1. unsupported 6-cation-layer (011) slab cleaved from ferroelectric o-Hf0.5Zr0.5O2 (Pca21), polar axis c, Hf and Zr in alternate planes, bare: r2SCAN+rVV10 (remark: not checked against measurements; it may have no barrier to the lower form; only metastable; the k-mesh can miss a band edge) ionisation energy EI on the P+ side 5.68 eV, ionisation energy at the polarisation's negative face 6.37 eV, EA of the positively polarized surface 2.31 eV, electron affinity (EA) on the face with negative polarisation charge 3.00 eV, calculated band gap Eg (counting any surface states) 3.37 eV
2. a free-standing (100) film of 6 cation layers cut from polar orthorhombic (Pca21) HfO2, polar axis c, with 3 H2O taken up on each face per 25 Å² cell: r2SCAN+rVV10 (remark: not checked against measurements; some molecules are loosely bound and turn easily; sensitive to the arrangement of H; the k-mesh can miss a band edge) ionisation energy on the higher-vacuum-level side 6.57 eV, E_vac − E_VBM at the surface with the lower E_vac 6.54 eV, higher-vacuum-level-side electron affinity 1.47 eV, EA (lower-vacuum-level face) 1.43 eV, calculated band gap Eg (counting any surface states) 5.11 eV
3. a free-standing (100) film of 6 cation layers cut from monoclinic (P21/c) ZrO2, with 1 × (O replaced by 2 Cl) on each face per 28 Å² cell: one-shot HSE06 on r2SCAN+rVV10 orbitals and geometries (remark: not checked against measurements; the k-mesh can miss a band edge) ionisation energy (mean of both faces) 8.50 eV, mean electron affinity of the two faces 4.19 eV, calculated band gap Eg (counting any surface states) 4.31 eV